First-principles data

## Cl₆MnNi₂ (C2/m)
vdW-DF-cx results
magnetic moment: 1.0 μB per atom

## BrMoTe₄ (P1̄)
PBE+D3(BJ) results
lattice constant a: 6.793 Å
lattice constant b: 7.682 Å
lattice constant c: 7.688 Å
density: 6.585 g/cm³
mean distance to the nearest neighbour: 2.760 Å
mean spacing of the layers: 6.354 Å

## ordered In₀.₅Al₀.₅ (Pm)
GGA-PBEsol results
mean distance from In to its 12 nearest neighbours: 3.173 Å

## Ge₅MgMn₆Sn (P6̄m2)
PET-OMat-S (machine-learned potential) results
formation energy: -0.1 eV per atom

## Ti4PdPt3Sn3Si (R3m)
r²SCAN results
formation energy: -0.9 eV per atom

## SbScSeTe2 (R3m)
DFT-LDA results
formation energy: -0.8 eV per atom

## Hf₂N₂O (C2/m), neutral vacancy on the hafnium sublattice (next to 4 N and 3 O), 30-atom cell
PW91 results
net spin moment of the cell: 2 μB
largest spin moment on one atom: 0.445 μB

## SrCuO2 (Cmcm), (001) surface, 8.0 Å film
GGA-PBE results
mean distance to the nearest neighbour: 2.038 Å
distance between the film's outermost nuclei: 6.123 Å
shortest distance between two atoms: 1.877 Å

## ordered Ga₀.₇₅Al₀.₂₅N (Cm), (010)-oriented surface, 4.7 Å film
r²SCAN results
remark: doubtful: it includes the strain energy of another functional's geometry
surface energy: 2.2 J/m²

## AgCo₂Cu₄ (C2/m), (100)-oriented surface, 15.8 Å film
PET-OMat-S (machine-learned potential) results
surface energy: 1.8 J/m²

## Re₂Y (P6₃/mmc), (101̄0)-oriented surface, 14.1 Å film
GGA-PBE results
mean distance to the nearest neighbour: 2.747 Å
distance between the film's outermost nuclei: 12.71 Å
shortest distance between two atoms: 2.484 Å

## CdPb2Br6, sheet
SCAN results
electron affinity: 3.9 eV

## Al₄AsB₄N₇ (Pm)
r²SCAN results
density of states within about 0.4 eV of the Fermi level: 0.047 states/eV per atom

## Cl₂KTl (P3̄m1), (101̄0)-oriented surface, 15.0 Å film
SCAN results
electron affinity: 2.3 eV

## D023 HfAl3 (I4/mmm), (100) surface, 8.0 Å film
GGA-PBE results
density of states within about 0.2 eV of the Fermi level: 0.527 states/eV per atom

## HfSSe (P3m1), sheet, 1 layer
PBE+D3(BJ) results
cleavage energy: 0.4 J/m²

## Cd₅Mg₂O₈Zn (Pm)
WC results
formation energy: -1.5 eV per atom

## Au₂Na (Fd3̄m)
GGA-PBE results
density of states within about 0.4 eV of the Fermi level: 0.258 states/eV per atom

## AlGaO₃ (R3c), indium dopant on a gallium site, 1 in 8
GGA-PBEsol results
lattice constant a: 4.926 Å
lattice constant c: 13.24 Å
mean distance from the doped site to its 6 nearest neighbours: 2.143 Å
change in volume per atom: 1.765 %

## AlCu, (11-20) film, about 8 Å thick, with Sn for the outermost Al
GGA-PBEsol results
work function: 4.5 eV

## CdMgO₆Zn₄ (P3m1)
r²SCAN results
remark: doubtful: it includes the strain energy of another functional's geometry
energy of mixing from MgZn5O6 and MgCd5O6 in the P3m1 structure: 19.80 meV/atom

## ordered In₀.₇₅Al₀.₂₅N (P3m1), carbon dopant on a nitrogen site (site 3 of 4), 25% C
rSCAN results
remark: doubtful
net spin moment of the cell: 0.235 μB
largest spin moment on one atom: 0.078 μB

## Fe3Sn (Fm-3m), Pb substituting for Sn, 1 in 8
LAK results
density of states within about 0.4 eV of the Fermi level: 0.760 states/eV per atom
spin polarisation near the Fermi level: -64.00 %
net spin moment of the cell: 66.53 μB
largest spin moment on one atom: 2.978 μB

## Mg₃O₈Sn₂Zn (R3̄m)
GGA-PBE results
bulk modulus: 142 GPa